Crystal & Theory & Singlet–triplet splitting E(T) − E(S) [kJ mol⁻¹] \\
\hline
gaseous Rh(CH3N(CH3)NH)Cl2 & r2SCAN-D4//ωB97X-D3(BJ) & 4.3 \\